Computed values

crystal & symmetry & functional & remark & computed Eg [eV] & experimental value \\
\hline
Ge2AsTe3 & Immm & r2SCAN+rVV10 & - & 0.00 & - \\
CeAs2P3 & P21/m & DFT-HSE06 & - & 0.00 & - \\
MnAuSe2 & R-3m & DFT-HSE06 & - & 0.00 & - \\
CsMnTiOF₅ & Imma, orthorhombic & DFT-HSE06 & - & 3.41 & - \\
G-La₂Si₂O₇ & P2₁/c, monoclinic & DFT-HSE06 & - & 6.94 & - \\
CuAgSn & F-43m & DFT-r2SCAN & - & 0.00 & - \\
CaCuIn & P6̄2m, hexagonal & DFT-r2SCAN & - & 0.00 & - \\
BaCa₂MoO₆ & R3̄, rhombohedral & DFT-HSE06 & - & 4.00 & - \\
Ra₂YbAg₅S₆ & C2/m, monoclinic & DFT-HSE06 & - & 0.74 & - \\
SrMg₉In₃ & C2/m, monoclinic & DFT-r2SCAN & - & 0.00 & - \\
LiTaRuSi & F-43m & DFT-HSE06 & - & 1.13 & - \\
Tm₂S₃ & R3̄c, rhombohedral & DFT-HSE06 & 4f levels left out & 3.48 & Tm2S3 (cubic): band gap = 2.43 eV \\
CoPuF6 & R-3 & DFT-HSE06 & - & 2.48 & - \\
Sr₂Ge₃O₈ & C2/m, monoclinic & DFT-HSE06 & - & 4.67 & - \\
SrEuCdO₂Cl₂ & Cm, monoclinic & DFT-HSE06 & - & 1.40 & - \\
Na₂ReBr₆ & R3̄, rhombohedral & DFT-HSE06 & - & 2.76 & - \\